[r²SCAN with HSE06's shift] non-crystalline germanium-tellurium-selenium (34 at.% Ge, 25 at.% Te and 41 at.% Se) (remark: a learned potential made the glass): n at 1550 nm = 3.212
[r²SCAN+rVV10] non-crystalline Hf-Zr-Ta-O (cation ratio Hf:Zr:Ta = 37:36:27) (remark: a learned potential made the glass): density = 7.639 g/cm^3, elastic modulus (E) = 126 GPa, average cation coordination = 6.33, mean nearest-neighbour bond distance = 2.083 angstrom, E_form = -3.49 eV/atom
[r²SCAN with HSE06's shift] non-crystalline B-K-Si-Al-O (cation ratio B:K:Si:Al = 43:26:22:9) (remark: a learned potential made the glass): theoretical optical band gap (Tauc) = 6.71 eV, n at 633 nm = 1.487
[r²SCAN with HSE06's shift] amorphous Hf39Al32Ta29 oxide (remark: a learned potential made the glass): theoretical optical band gap (Tauc) = 5.03 eV, n at 633 nm = 2.015
[r²SCAN with HSE06's shift] non-crystalline Si-B-Zn-O (cation ratio Si:B:Zn = 61:32:7) (remark: a learned potential made the glass): theoretical optical band gap (Tauc) = 6.81 eV, n at 633 nm = 1.474
[r²SCAN with HSE06's shift] non-crystalline Si29.9Mg10.1Y2.1O27.2N30.7 (remark: a learned potential made the glass): theoretical optical band gap (Tauc) = 4.98 eV, n at 633 nm = 1.838
[HSE06] non-crystalline germanium-tellurium (33 at.% Ge and 67 at.% Te) (remark: a learned potential made the glass): theoretical E_g excluding tail states = 1.23 eV
[r²SCAN+rVV10] amorphous Hf69Si31 oxide (remark: a learned potential made the glass): density = 7.110 g/cm^3, elastic modulus (E) = 116 GPa, average cation coordination = 5.57, mean nearest-neighbour bond distance = 1.994 angstrom, E_form = -3.46 eV/atom
[r2SCAN] amorphous Ti52La36Al12 oxide (remark: a learned potential made the glass): low-frequency dielectric constant = 24.7
[r²SCAN with HSE06's shift] amorphous Sb25Ge5Te70 (remark: a learned potential made the glass): n at 1550 nm = 5.154
[r²SCAN with HSE06's shift] non-crystalline germanium-arsenic-tellurium-selenium (48 at.% Ge, 14 at.% As, 30 at.% Te and 8 at.% Se) (remark: a learned potential made the glass; this method failed a lab check: Tauc gap, between like materials): theoretical optical band gap (Tauc) = 0.396 eV
[r2SCAN] non-crystalline Al22La11.9Hf8.5O37.5N20.2 (remark: a learned potential made the glass): low-frequency dielectric constant = 17.1